Calculated properties

[SCAN] RbKLaYO4 (No. 10) (remark: doubtful: it includes the strain energy of another functional's geometry): formation energy per atom = -2.99 eV/atom